First-principles data

Within G0W0 from r2SCAN (with r2SCAN's spin-orbit coupling added), BaBi2O4 (C2/m, monoclinic) is found to have a calculated Eg^dir (G0W0+SOC) of 4.04 eV and a lowest direct bandgap relative to the fundamental bandgap (one-shot GW with spin-orbit interaction) of 0.02 eV.

Y2Mo4O15 (P21/c) was studied in G0W0 from r2SCAN (with r2SCAN's spin-orbit coupling added), where its calculated Eg^dir (G0W0+SOC) equals 5.80 eV and its lowest direct bandgap relative to the fundamental bandgap (one-shot GW with spin-orbit interaction) equals 0.05 eV.

HfO6Pb2Ti (I4mm, tetragonal) was studied in G0W0 from r2SCAN (with r2SCAN's spin-orbit coupling added), where its calculated Eg^dir (G0W0+SOC) equals 3.58 eV and its lowest direct bandgap relative to the fundamental bandgap (one-shot GW with spin-orbit interaction) equals 0.25 eV.

Within G0W0 from r2SCAN (with r2SCAN's spin-orbit coupling added), CdZn4Se5 (I-4m2) is found to have a calculated Eg^dir (G0W0+SOC) of 2.32 eV and a lowest direct bandgap relative to the fundamental bandgap (one-shot GW with spin-orbit interaction) of 0.00 eV.

Within G0W0 from r2SCAN (with r2SCAN's spin-orbit coupling added), AgGaMg2S4 (Pmn21, orthorhombic) is found to have a calculated Eg^dir (G0W0+SOC) of 3.90 eV and a lowest direct bandgap relative to the fundamental bandgap (one-shot GW with spin-orbit interaction) of 0.00 eV.

Within G0W0 from r2SCAN (with r2SCAN's spin-orbit coupling added), Mg3Se4Zn (P-43m, cubic) is found to have a calculated Eg^dir (G0W0+SOC) of 3.88 eV and a lowest direct bandgap relative to the fundamental bandgap (one-shot GW with spin-orbit interaction) of 0.00 eV.

GaInN2 (I-42d, tetragonal) was studied in G0W0 from r2SCAN (with r2SCAN's spin-orbit coupling added), where its calculated Eg^dir (G0W0+SOC) equals 1.49 eV and its lowest direct bandgap relative to the fundamental bandgap (one-shot GW with spin-orbit interaction) equals 0.00 eV.

CsP5 (Pmc21) was studied in G0W0 from r2SCAN (with r2SCAN's spin-orbit coupling added), where its calculated Eg^dir (G0W0+SOC) equals 2.38 eV and its lowest direct bandgap relative to the fundamental bandgap (one-shot GW with spin-orbit interaction) equals 0.00 eV.